DFT results

Ag(CH₂N₅)₂⁻ (aq) (linear, singlet, ligand bound by 2 ring N; ligand, in any protonation state: 5-aminotetrazolate) was studied in ωB97M-V/SMD//B3LYP-D4 with no outer waters, where its WBI between Ag and the donor N atom in the ligand ring equals 0.30.
Within RPBE//rev-vdW-DF2, Ni(iPr-amd)2* -> Ni(CH₃CH(CH₃)NC(CH₃)NC(CH₃)CH₃)(iPr-amd)* + H* on NiAl(110) (Al/Ni termination) precovered with 4.9 C₂H₅ per nm² (1.64 nm² cell, iPr-amd: N,N'-diisopropylacetamidinate) (remark: the barrier may be too high, as the path starts above the reactants' lowest state; the reactant is unbound in this method, so this means little) is found to have a forward barrier E_a,fwd, referenced to the adsorbed reactant of 2.56 eV.
Within LAK on r2SCAN geometries, an O atom (bonded to 2 Ga and 2 Zn; 2.61 Å from the defect) at an O vacancy holding two H (charge +2; as one H on metal and a hydroxyl; the missing O was bonded to 2 Ga and 2 Zn; nearest metals Zn at 1.5 Å, Ga at 1.9 Å, Zn at 2.2 Å, Ga at 2.3 Å and Ga at 3.3 Å) in amorphous In-Ga-Zn oxide (In:Ga:Zn = 1:3:2) (remark: such values missed their lab check; a learned potential made the glass) is found to have a ¹⁷O QCC (C_Q) of 1.76 MHz.
A Zn atom (neighbours O at 1.92, 1.94, 1.98 and 2.00 Å; nearest metal Zn at 2.88 Å; 2.71 Å from the defect) at interstitial H (charge +1; as a hydroxyl; nearest metals Zn at 2.3 Å, Zn at 2.5 Å, Zn at 2.5 Å, In at 2.6 Å and Zn at 2.7 Å) in amorphous In-Zn-O with In:Zn = 1:2 was studied in DFT (r2SCAN) (remark: such values missed their lab check; a learned potential made the glass), where its zinc-67 quadrupolar coupling C_Q equals 21.2 MHz and its quadrupolar asymmetry parameter η_Q equals 0.76.